Simulation summary

With r²SCAN+rVV10, we obtain for one Mo atom on free-standing graphene with a single C vacancy, at 6% biaxial tension (where it lands) a net Bader charge of Mo of 1.29 e, an atomic moment of molybdenum by Hirshfeld analysis of 1.79 μB, a N↑ − N↓ of 2 μB and a minimum Mo–C separation of 1.96 Å.

With HSE06 ΔSCF on r²SCAN+rVV10 geometries, we obtain for a C atom (in C8H14HfNO; bonded to 3 H and N; one of 2 alike) of the adsorbed product of the step O-Hf(C5H5)(NMe2)2* + MeOH → O-Hf(C5H5)(NMe2)(OMe)* + HNMe2 (earlier: HfCp(NMe2)3 binds at O-H and loses NMe2 as HNMe2) on α-cristobalite SiO2(101) with 4.9 single silanols per nm² (coverage 0.61 per nm²) (remark: not checked against measurements; the product may have lower forms) a shift in C 1s core-electron binding energy (CEBE) from C coordinated to 3 H and one N in an isolated HfCp(NMe2)3 molecule of 0.14 eV.

Calculations on CH3CH(CH2)NC(CH3)NCH(CH3)CH3 adsorbed on Al/Co-terminated CoAl(110) with r²SCAN+rVV10//rev-vdW-DF2 (remark: the same calculation in rev-vdW-DF2 missed its lab check; the slab's lower magnetic state isn't used) yield a formation energy w.r.t. CH₄(g) + NH₃(g) + H₂(g) of 5.73 eV.

With r²SCAN+rVV10//rev-vdW-DF2, we obtain for SiCl adsorbed on Si-terminated ZrSi2(021) (axes c < a < b) (remark: the same calculation in rev-vdW-DF2 missed its lab check) a formation energy w.r.t. SiH₄(g) + HCl(g) + H₂(g) of -1.76 eV.

Calculations on the vapor-phase conversion of CrO₂Cl₂ and Si₂H₆ into CrH(O)₂Cl and SiH₃SiH₂Cl by exchange of ligands with r²SCAN-D4//ωB97X-D3(BJ) (remark: not checked against measurements; a species has a lower, rearranged form) yield a Δ_rH(298 K) of 24.1 kJ/mol.

With CCSD(T)//ωB97X-D3(BJ), we obtain for dissociative electron attachment to gas-phase CF₃CH=CHF giving F⁻ + CHFCHCF₂ (parent molecule: (E)-1,3,3,3-tetrafluoropropene) (remark: not checked against measurements) a thermodynamic threshold energy at 0 K of 1.69 eV.

Calculations on a C atom (in C5H5Mg; bonded to H, 2 C and Mg; one of 5 alike) of reacted MgCp2 (split into C5H5Mg (on Co) and C5H5 (on Co)) on bare Co(0001) surface (adsorbed at an areal density of 1.19/nm²) with r²SCAN ΔSCF on r²SCAN+rVV10 geometries (remark: not checked against measurements; other products may be lower) yield an initial-state part of the C 1s shift (relative to C bonded to H, 2 C and Mg in gaseous MgCp2, after adding the adsorbate-free surface's work function) of 1.12 eV.

Calculations on a Ga atom (neighbours O at 1.83, 1.92, 1.92 and 2.06 Å; H at 1.71 Å; nearest metal Zn at 2.89 Å; 1.71 Å from the defect) at interstitial H (charge -1; as H on metal; nearest metals Ga at 1.7 Å, In at 2.0 Å, In at 2.4 Å, In at 3.2 Å and Ga at 3.4 Å) in amorphous InGaZnO4 of low density (4.75 g/cm³) with LAK ΔSCF on r²SCAN geometries (remark: not checked against measurements; a learned potential made the glass; usually not the lowest form at this charge; without the cell's charged background, about 0.2 eV higher per unit of positive charge) yield a core-electron binding energy shift ΔCEBE of Ga 2p from the Ga mean in the defect-free film of -0.27 eV.

Calculations on the recoil ejection of GeCl from the surface of Si₀.₅Ge₀.₅(100)-(2×1):Cl surface with one Cl bonded to each dimer atom (kick along the outward normal to the group GeCl as a whole, which has 2 Ge-Ge and 1 Ge-Si bonds to the surface and whose Ge lies 2.05 Å below the highest atom, 1.22 nm² cell at 0 K) with DFT-r2SCAN (remark: on a coarse k-mesh that may miss the band edges) yield a calculated slab band gap before the recoil of 1.51 eV.

Calculations on the reaction Nb(CH2)(CH3)* → Nb(CH3)* + CH2* on Si-terminated NbSi2(10-12) with r²SCAN+rVV10//rev-vdW-DF2 (remark: this method puts whole depositions too far uphill) yield a Δ_rE for separately adsorbed species of -0.05 eV.

With DFT-r2SCAN, we obtain for a Sn substitutional on In in CuAu-I ordered InGaAs₂ in P-4m2 (In and Ga in alternate (001) planes (the real alloy is mostly random), charge +1, atom: Ga with 4 As at 2.47 to 2.52 Å, 4.2 Å from the defect) a QTAIM atomic charge of Ga in the ground state of 0.68 e and a Δq_Bader(Ga) relative to the pristine bulk of 0.00 e.

With rev-vdW-DF2, we obtain for Sn substituting for one Pt atom in the first layer of the Pt(111) surface a vertical position of Sn above the clean surface's outermost atoms of 0.27 Å, a displacement Δr of Sn from its nominal lattice site of 0.27 Å, a minimum Sn–Pt interatomic distance of 2.82 Å, a net Bader charge of Sn of 0.93 e and a maximum displacement of the host atoms of 0.04 Å.

Calculations on O on C's site next to P on C's site in 4H-SiC in P63mc (in its lowest form at each charge) with DFT-HSE06 (remark: the pair may not be bound; its two charges lie on unlike sites or axes; not checked against measurements) yield a CTL (+3/+1) referenced to the valence band edge, cell volume changed hydrostatically by -1.5% of 1.281 eV, a CTL (+3/+1) referenced to the valence band edge, cell volume changed hydrostatically by +1.5% of 1.245 eV, a thermodynamic transition level ε(+3/+1) relative to the valence band maximum under -2% biaxial strain in the (001) plane of 1.147 eV, a thermodynamic transition level ε(+3/+1) relative to the valence band maximum under +2% biaxial strain in the (001) plane of 1.220 eV, a CTL (+3/+1) from the valence band edge at -1% strain, [100] uniaxial loading, most favourable orientation of 1.127 eV and a CTL (+3/+1) from the valence band edge at +1% strain, [100] uniaxial loading, most favourable orientation of 1.201 eV.

With r²SCAN+rVV10, we obtain for the reaction [C2F3O2]* + Hf(NMe2)4 → NMe2* + [C2F3O2]Hf(NMe2)3 (Hf(NMe2)4 = tetrakis(dimethylamido)hafnium) at a full inhibitor layer of CF3COOH (bound by CF3COOH + NH2* → C2O2F3* + NH3; 3.4 per nm²), less one molecule per cell, on amorphous Si₃N₄ with 4.3×10¹⁴ cm⁻² NH₂ and 4.3×10¹⁴ cm⁻² NH (surface cell area 1.16 nm²) (remark: an unconfirmed saddle; one patch of a glass that a learned potential made; the slab has a lower form) a length of the reacting Hf–O bond in the transition-state structure of 3.62 Å, a length of the reacting N–Si bond in the transition-state structure of 2.71 Å, a length of the reacting Hf–N bond in the transition-state structure of 2.19 Å and a length of the reacting O–Si bond in the transition-state structure of 1.77 Å.

With r²SCAN+rVV10, we obtain for AlCl₃ adsorption on AlN(0001) with F coverage of three quarters relative to the top Al atoms (coverage 1.00 per nm², reacted: split into AlCl2 (on Al and F) and Cl (on Al), 1 Al-Cl bond opened) (remark: not checked against measurements; the slab has an unscreened polarization field; counts from the monomer, though the vapour can be largely dimers; other products may be lower) a reactive adsorption energy relative to the gas-phase molecule (negative = exothermic) of -3.96 eV.

Calculations on a Ga atom (bonded to 4 O; 3.24 Å from the defect) at interstitial H (charge -1; as a hydroxyl; nearest metals In at 2.4 Å, Ga at 2.5 Å, In at 2.5 Å, In at 2.7 Å and Ga at 3.0 Å) in indium gallium oxide (amorphous, 1 In per 1 Ga) with HSE06 on r²SCAN geometries (remark: such values missed their lab check; a learned potential made the glass; metals trap two of the electrons, and in HSE06 such forms are almost never as stable as charge +1; includes a lasting rearrangement of the glass) yield a ⁷¹Ga C_Q of -7.1 MHz.